Compound  Case  Method  Remark  R(H-O) in the transition-state geometry, new bond [angstrom]  R(Cu-O) in the transition-state geometry, new bond [angstrom]  TS bond length of the O–H bond that is cleaved [angstrom]  TS bond length of the Cu–O bond that is cleaved [angstrom]  TS bond length of the Cu–N bond that is cleaved [angstrom]  Lower bound on the imaginary mode frequency at the first-order saddle point [cm⁻¹]
hydroxylated (101) surface of α-cristobalite SiO2, 4.9 OH nm⁻², all single silanols  reaction O-Cu(dmap)* + HCOOH → O-Cu(O2CH)* + Hdmap (co-reactant's ligand exchange; following O-H* + Cu(dmap)2 → O-Cu(dmap)* + Hdmap; the grafted Cu is bonded to one O and one OH of the surface; dmap = 1-dimethylamino-2-propoxo), 1.63 nm² supercell  r²SCAN+rVV10  the reference surface relaxed to a lower form  1.45  2.79  1.06  1.90  2.05  37